Computed values

excess hydrogen atom in a-Cu60Zr40, mean over cells, most stable site half filled in equilibrium with ideal H2 gas
functional: DFT (r2SCAN)
remark: this method missed its lab check on diffusion barriers; a learned potential made the glass
log10 of the gas pressure in bar at 25 °C: -23.1
log10 of the gas pressure in bar at 100 °C: -17.1
log10 of the gas pressure in bar at 400 °C: -6.3

excess chlorine atom in a-W2N, mean over cells, most stable site half filled in equilibrium with ideal Cl2 gas
functional: PBEsol on rescaled r²SCAN geometries
remark: not checked against measurements; the glass itself settled at a site, which makes this unsure; a cell of the glass isn't fully settled; a most stable site has a host atom moved to another place, and a lower one may have been missed; a learned potential made the glass
log10 of the gas pressure in bar at 25 °C: 9.3
log10 of the gas pressure in bar at 100 °C: 9.4
log10 of the gas pressure in bar at 400 °C: 9.3